DFT results

Crystal  System  Method  Remark  Result
amorphous SiO$_2$ with 4.1 OH groups/nm²  N atom (in C6H20AlN3; bonded to 2 C and Al) of reacted Al(NMe2)3 (turned into C6H20AlN3 (with H2 from the slab, on O)), coverage = 0.69/nm2  r²SCAN ΔSCF on r²SCAN+rVV10 geometries  its lab check passed, but had no case like this; one small patch, and a learned potential made the glass; the surface is metastable, as it has a lower form; other products may be lower  core-level N 1s binding energy (from the vacuum level of the adsorbate-free surface, calibrated to one measured line) 403.63 eV
amorphous Si$_3$N$_4$ (NH$_2$: 4.3 nm⁻², NH: 4.3 nm⁻²)  surface N atom (bonded to 2 H, and to C of the adsorbate; donating an H bond to N; 0.5 Å below the adsorbate-free surface's top heavy atom) beside reacted Mo(CO)6 (turned into C6H2MoNO6 (with NH2 from the slab, on Si)), coverage = 0.86/nm2  HSE06 ΔSCF on r²SCAN+rVV10 geometries  its lab check passed, but had no case like this; one small patch, and a learned potential made the glass; the surface is metastable, as it has a lower form; other products may be lower  core-level N 1s binding energy (from the vacuum level of the adsorbate-free surface, calibrated to one measured line) 403.89 eV; core-level N 1s binding-energy shift (relative to the substrate's own line) 2.82 eV
clean Si(100)-p(2×2) with buckled dimers  N atom (bonded to 2 C and Ta; one of 3 alike) of intact adsorbed Ta(NMe2)5, coverage = 0.85/nm2  r²SCAN ΔSCF on r²SCAN+rVV10 geometries  its lab check passed, but had no case like this; partly dissociated, with a bond stretched by over 18%; at best metastable, as a reacted form is lower; less sure, as electrons probably drifted into a level that the hole pulls down  core-level N 1s binding energy (from the vacuum level of the adsorbate-free surface, calibrated to one measured line) 404.82 eV
bare monoclinic HfO2(-111)  N atom (bonded to 2 C and Hf, and to Hf of the surface; one of 2 alike) of intact adsorbed Hf(NEtMe)4, coverage 0.76 per nm²  HSE06 ΔSCF on r²SCAN+rVV10 geometries  its lab check passed, but had no case like this  core-level N 1s binding energy (from the vacuum level of the adsorbate-free surface, calibrated to one measured line) 402.78 eV
pristine ruthenium (0001) substrate  N atom (in C2H6N; bonded to 2 C, and to 2 Ru of the surface) of the adsorbed product of the step SiMe3* → SiMe2* + Me* (earlier: SiMe3(NMe2) dissociates at its bond to NMe2), coverage = 0.99/nm2  r²SCAN ΔSCF on r²SCAN+rVV10 geometries  its lab check passed, but had no case like this; the product may have lower forms  core-level N 1s binding energy (from the Fermi level, calibrated to one measured line) 398.44 eV